tetragonal Fe$_2$OSeI$_2$ (P4mm, No. 99)
functional: DFT-r2SCAN
magnetic moment: 0.9 Bohr magnetons per atom

Fe3SSe2 (P4/nmm), -0.8% biaxial strain in the (001) plane
functional: rev-vdW-DF2
magnetic moment: 0.0 Bohr magnetons per atom

tetragonal MnCo$_4$Ni$_3$ (P$\bar{4}$m2, No. 115), uniaxial strain ε = +1% along [001]
functional: DFT-PBEsol
magnetic moment: 1.4 Bohr magnetons per atom

orthorhombic Eu$_3$La$_3$Ga$_2$O$_{10}$ (Fmm2, No. 42)
functional: DFT-PBEsol
magnetic moment: 1.1 Bohr magnetons per atom

CoNi2WO6 (R3), at 6 GPa
functional: DFT-PBE
magnetic moment: 0.3 Bohr magnetons per atom

rhombohedral TaMnB$_4$ (R3m, No. 160), biaxial ε$_∥$ = +1%, (0001) plane
functional: DFT-PBE
magnetic moment: 0.2 Bohr magnetons per atom

tetragonal Fe$_2$CoPd (P4/mmm, No. 123), uniaxial strain ε = -3.6% along [001]
functional: SCAN
magnetic moment: 2.0 Bohr magnetons per atom

IrMoO4 (Cmmm), at 15 GPa
functional: DFT (LDA)
remark: not the ground state
magnetic moment: 0.0 Bohr magnetons per atom

VSeTe (P-6m2)
functional: DFT (LDA)
magnetic moment: 0.2 Bohr magnetons per atom

Na2NiSbF7 (Imma)
functional: PBE+U
magnetic moment: 0.0 Bohr magnetons per atom

orthorhombic WTi$_2$VO$_8$ (C222, No. 21), uniaxial strain ε = +2.4% along [010]
functional: DFT-PBEsol
magnetic moment: 0.2 Bohr magnetons per atom

orthorhombic BaMnF$_4$ (Cmc2$_1$, No. 36)
functional: optB88-vdW
magnetic moment: 0.8 Bohr magnetons per atom

tetragonal PbFeCO$_2$ (P4/mmm, No. 123)
functional: vdW-DF-C09
magnetic moment: 0.3 Bohr magnetons per atom

orthorhombic CoPt$_2$Ni (Cmmm, No. 65), biaxially strained by +1.5% in the (100) plane, cell otherwise fixed
functional: DFT-PBEsol
remark: not the ground state
magnetic moment: 0.0 Bohr magnetons per atom

tetragonal Ti$_2$NiSi (I$\bar{4}$m2, No. 119), same cell size and shape as Mn$_2$NiSi
functional: DFT-PBE
magnetic moment: 0.0 Bohr magnetons per atom

trigonal CoRhAl (P3m1, No. 156)
functional: LAK
magnetic moment: 0.7 Bohr magnetons per atom